## CaHf₅TiTaCo₇Sb₇As (R3m), temperature: 300
Boltzmann equation in the hybrid HSE06 results
remark: k-mesh untested
HSE06-BTE ⟨κl⟩ at 300 K: 7.79 W/(m·K)
κL along the lowest-κL direction (HSE06, 300 K): 2.81 W/(m·K)
κL,max/κL,min (HSE06, 300 K): 3.7

## nickel oxide (Ni₁₁O₁₂) (P-3m1)
DFT (r2SCAN) results
V/N: 9.2 Å3/atom

## Sc₂GeS₅ (Imm2), (001) slab
DFT (r2SCAN) results
surface formation energy: 0.29 J/m^2

## chromium rhodium oxide (CrRh₃O₆) (R3), temperature: 300
DFT (r2SCAN) results
4ph scattering rate Γ_4ph normalised by the total rate for heat-carrying modes at 300 K (BTE with r2SCAN force constants): 2.0 %
Λ at κ_cum/κL = 0.5 (r2SCAN phonon BTE, 300 K): 226.0 nm

## CaPt5 (P6/mmm)
DFT (r2SCAN) results
elastic shear modulus: 78 GPa
Young's modulus: 206 GPa

## nickel palladium oxide (NiPdO₃) (R-3), double counting: following, bands: r2scan, kelvin: 600, wavelength: 633
r2SCAN+DMFT at 600 K with no U on the anions results
paramagnetic-phase gap from DMFT optics: 1.3 eV
reflectivity at 633 nm (DMFT): 38 %
α_DMFT(λ = 633 nm): 26.2 per μm
E(α = 5 μm⁻¹) in DMFT (insulator): 1.3 eV
solar-weighted absorptance of a 200 nm layer from dynamical mean-field theory: 69 %

## CaCo2O4 (P2/m)
r2SCAN+rVV10 results
net magnetization: 0.00 Bohr magnetons per atom

## Sc2TcAu (Fm-3m), spin-orbit: if heavy
the Boltzmann equation for a metal (on r2SCAN's electron-phonon coupling, with PBEsol's spin-orbit correction) results
phonon contribution to the electrical resistivity at 300 K at the r2SCAN level, with any spin-orbit coupling (SOC) correction included: 8.84 micro-ohm cm
r2SCAN electron-phonon resistivity at 300 K in the lowest-resistivity direction, including any SOC correction: 8.84 micro-ohm cm
maximum-to-minimum directional resistivity ratio from r2SCAN with any spin-orbit coupling correction: 1.00
electron mean free path λ at 300 K (r2SCAN, with any SOC correction): 25.2 nm
τ_Drude(300 K): 44.8 fs
electrical resistivity of a square nanowire 8 nm wide at 300 K (r2SCAN, with any SOC correction): 29.0 micro-ohm cm